{"compound": "C15H12N2OS", "space_group": "No. 2", "method": "r²SCAN+rVV10", "11 component of the elastic stiffness tensor in Voigt notation [GPa]": 25.6, "12 component of the elastic stiffness tensor in Voigt notation [GPa]": 12.9, "13 component of the elastic stiffness tensor in Voigt notation [GPa]": 7.5, "22 component of the elastic stiffness tensor in Voigt notation [GPa]": 15.4, "23 component of the elastic stiffness tensor in Voigt notation [GPa]": 9.3, "33 component of the elastic stiffness tensor in Voigt notation [GPa]": 15.4}
{"compound": "Pt2Ba6P", "space_group": "No. 12", "method": "r²SCAN+rVV10", "11 component of the elastic stiffness tensor in Voigt notation [GPa]": 17.8, "12 component of the elastic stiffness tensor in Voigt notation [GPa]": 10.6, "13 component of the elastic stiffness tensor in Voigt notation [GPa]": 14.2, "22 component of the elastic stiffness tensor in Voigt notation [GPa]": 34.8, "23 component of the elastic stiffness tensor in Voigt notation [GPa]": 9.2, "33 component of the elastic stiffness tensor in Voigt notation [GPa]": 22.9}
{"compound": "AlBiSe2", "space_group": "No. 166", "method": "r²SCAN+rVV10", "11 component of the elastic stiffness tensor in Voigt notation [GPa]": 113, "12 component of the elastic stiffness tensor in Voigt notation [GPa]": 41.5, "13 component of the elastic stiffness tensor in Voigt notation [GPa]": 19.8, "33 component of the elastic stiffness tensor in Voigt notation [GPa]": 225, "44 component of the elastic stiffness tensor in Voigt notation [GPa]": 5.5, "14 component of the elastic stiffness tensor in Voigt notation [GPa]": 3.7}
{"compound": "Y2NiRuO6", "space_group": "P21/c", "method": "r²SCAN+U", "46 component of the elastic stiffness tensor in Voigt notation [GPa]": 0.1}
{"compound": "C8H10FeN4O6S2", "space_group": "No. 2", "method": "r²SCAN+rVV10", "11 component of the elastic stiffness tensor in Voigt notation [GPa]": 64.5, "12 component of the elastic stiffness tensor in Voigt notation [GPa]": 33.2, "13 component of the elastic stiffness tensor in Voigt notation [GPa]": 21.1, "22 component of the elastic stiffness tensor in Voigt notation [GPa]": 41.4, "23 component of the elastic stiffness tensor in Voigt notation [GPa]": 29.2, "33 component of the elastic stiffness tensor in Voigt notation [GPa]": 59.9}
{"compound": "C6H10N3O6PZn", "space_group": "No. 2", "method": "r²SCAN+rVV10", "11 component of the elastic stiffness tensor in Voigt notation [GPa]": 52.8, "12 component of the elastic stiffness tensor in Voigt notation [GPa]": 16.5, "13 component of the elastic stiffness tensor in Voigt notation [GPa]": 19.9, "22 component of the elastic stiffness tensor in Voigt notation [GPa]": 34.1, "23 component of the elastic stiffness tensor in Voigt notation [GPa]": 13.5, "33 component of the elastic stiffness tensor in Voigt notation [GPa]": 43.2}
{"compound": "VCsP2O7", "space_group": "No. 14", "method": "r²SCAN+U", "46 component of the elastic stiffness tensor in Voigt notation [GPa]": -1.1}
{"compound": "FeY", "space_group": "No. 194", "method": "r²SCAN+rVV10", "11 component of the elastic stiffness tensor in Voigt notation [GPa]": 120, "12 component of the elastic stiffness tensor in Voigt notation [GPa]": 68.5, "13 component of the elastic stiffness tensor in Voigt notation [GPa]": 21.6, "33 component of the elastic stiffness tensor in Voigt notation [GPa]": 95.7, "44 component of the elastic stiffness tensor in Voigt notation [GPa]": 16.5}
{"compound": "β-copper pyrovanadate", "space_group": "No. 15", "method": "r2SCAN", "46 component of the elastic stiffness tensor in Voigt notation [GPa]": -9.6}
{"compound": "NiCaGe2", "space_group": "No. 63", "method": "r2SCAN", "44 component of the elastic stiffness tensor in Voigt notation [GPa]": 56.1, "55 component of the elastic stiffness tensor in Voigt notation [GPa]": 37.0, "66 component of the elastic stiffness tensor in Voigt notation [GPa]": 37.7}
{"compound": "ZnIr2Y2", "space_group": "No. 71", "method": "r2SCAN", "44 component of the elastic stiffness tensor in Voigt notation [GPa]": 24.9, "55 component of the elastic stiffness tensor in Voigt notation [GPa]": 45.5, "66 component of the elastic stiffness tensor in Voigt notation [GPa]": 48.0}
{"compound": "Sc6CP2S3", "space_group": "C2/m", "method": "r2SCAN", "11 component of the elastic stiffness tensor in Voigt notation [GPa]": 202, "12 component of the elastic stiffness tensor in Voigt notation [GPa]": 42.5, "13 component of the elastic stiffness tensor in Voigt notation [GPa]": 50.7, "22 component of the elastic stiffness tensor in Voigt notation [GPa]": 216, "23 component of the elastic stiffness tensor in Voigt notation [GPa]": 73.9, "33 component of the elastic stiffness tensor in Voigt notation [GPa]": 201}
{"compound": "CaNbO3", "space_group": "Imma", "method": "r2SCAN", "44 component of the elastic stiffness tensor in Voigt notation [GPa]": 62.8, "55 component of the elastic stiffness tensor in Voigt notation [GPa]": 93.0, "66 component of the elastic stiffness tensor in Voigt notation [GPa]": 51.6}
{"compound": "Sn2GeF6", "space_group": "P-1", "method": "r2SCAN", "11 component of the elastic stiffness tensor in Voigt notation [GPa]": 21.9, "12 component of the elastic stiffness tensor in Voigt notation [GPa]": 8.7, "13 component of the elastic stiffness tensor in Voigt notation [GPa]": 5.4, "22 component of the elastic stiffness tensor in Voigt notation [GPa]": 35.9, "23 component of the elastic stiffness tensor in Voigt notation [GPa]": 4.9, "33 component of the elastic stiffness tensor in Voigt notation [GPa]": 50.1}
{"compound": "V2AgS4", "space_group": "No. 12", "method": "r2SCAN", "44 component of the elastic stiffness tensor in Voigt notation [GPa]": 45.4, "55 component of the elastic stiffness tensor in Voigt notation [GPa]": 26.7, "66 component of the elastic stiffness tensor in Voigt notation [GPa]": 6.0, "15 component of the elastic stiffness tensor in Voigt notation [GPa]": -0.6, "25 component of the elastic stiffness tensor in Voigt notation [GPa]": 0.3, "35 component of the elastic stiffness tensor in Voigt notation [GPa]": -19.2}
{"compound": "La6As5P", "space_group": "No. 12", "method": "r²SCAN+rVV10", "11 component of the elastic stiffness tensor in Voigt notation [GPa]": 130, "12 component of the elastic stiffness tensor in Voigt notation [GPa]": 38.1, "13 component of the elastic stiffness tensor in Voigt notation [GPa]": 50.6, "22 component of the elastic stiffness tensor in Voigt notation [GPa]": 130, "23 component of the elastic stiffness tensor in Voigt notation [GPa]": 50.7, "33 component of the elastic stiffness tensor in Voigt notation [GPa]": 117}
{"compound": "Sr2Ni3Zn2", "space_group": "C2/m", "method": "r2SCAN", "44 component of the elastic stiffness tensor in Voigt notation [GPa]": 28.8, "55 component of the elastic stiffness tensor in Voigt notation [GPa]": 14.5, "66 component of the elastic stiffness tensor in Voigt notation [GPa]": 22.3, "15 component of the elastic stiffness tensor in Voigt notation [GPa]": -4.1, "25 component of the elastic stiffness tensor in Voigt notation [GPa]": 6.9, "35 component of the elastic stiffness tensor in Voigt notation [GPa]": -3.1}
{"compound": "Ga6PdRhBa2", "space_group": "No. 166", "method": "r2SCAN", "11 component of the elastic stiffness tensor in Voigt notation [GPa]": 129, "12 component of the elastic stiffness tensor in Voigt notation [GPa]": 52.3, "13 component of the elastic stiffness tensor in Voigt notation [GPa]": 44.1, "33 component of the elastic stiffness tensor in Voigt notation [GPa]": 125, "44 component of the elastic stiffness tensor in Voigt notation [GPa]": 44.0, "14 component of the elastic stiffness tensor in Voigt notation [GPa]": -17.7}
{"compound": "AlVB4", "space_group": "No. 71", "method": "r2SCAN", "11 component of the elastic stiffness tensor in Voigt notation [GPa]": 612, "12 component of the elastic stiffness tensor in Voigt notation [GPa]": 99.5, "13 component of the elastic stiffness tensor in Voigt notation [GPa]": 48.2, "22 component of the elastic stiffness tensor in Voigt notation [GPa]": 629, "23 component of the elastic stiffness tensor in Voigt notation [GPa]": 70.0, "33 component of the elastic stiffness tensor in Voigt notation [GPa]": 371}
{"compound": "Ga4SbAs3", "space_group": "P-43m", "method": "r²SCAN+rVV10", "11 component of the elastic stiffness tensor in Voigt notation [GPa]": 109, "12 component of the elastic stiffness tensor in Voigt notation [GPa]": 48.4, "44 component of the elastic stiffness tensor in Voigt notation [GPa]": 55.1}
{"compound": "Sc2GeSi", "space_group": "No. 11", "method": "r2SCAN", "46 component of the elastic stiffness tensor in Voigt notation [GPa]": 22.6}
{"compound": "Ti2SiSb3", "space_group": "No. 115", "method": "r2SCAN", "11 component of the elastic stiffness tensor in Voigt notation [GPa]": 190, "12 component of the elastic stiffness tensor in Voigt notation [GPa]": 70.4, "13 component of the elastic stiffness tensor in Voigt notation [GPa]": 46.5, "33 component of the elastic stiffness tensor in Voigt notation [GPa]": 215, "44 component of the elastic stiffness tensor in Voigt notation [GPa]": 60.5, "66 component of the elastic stiffness tensor in Voigt notation [GPa]": 99.4}
{"compound": "Y5LaN6", "space_group": "No. 12", "method": "r2SCAN", "46 component of the elastic stiffness tensor in Voigt notation [GPa]": -2.4}
{"compound": "Rh8LaSr3", "space_group": "No. 160", "method": "r2SCAN", "11 component of the elastic stiffness tensor in Voigt notation [GPa]": 182, "12 component of the elastic stiffness tensor in Voigt notation [GPa]": 95.8, "13 component of the elastic stiffness tensor in Voigt notation [GPa]": 94.0, "33 component of the elastic stiffness tensor in Voigt notation [GPa]": 191, "44 component of the elastic stiffness tensor in Voigt notation [GPa]": 38.7, "14 component of the elastic stiffness tensor in Voigt notation [GPa]": -5.5}